InMe3 adsorbed on bare tetragonal SrTiO3(001), TiO2-ended, coverage 0.83 per nm², reacted: split into InCH3 (on O) and 2 × CH3 (on Ti), 2 In-C bonds opened; r²SCAN+rVV10 (remark: not checked against measurements; the real surface's reconstruction is left out); adsorption energy with surface reaction, referenced to the gas-phase molecule (exothermic negative) -1.92 eV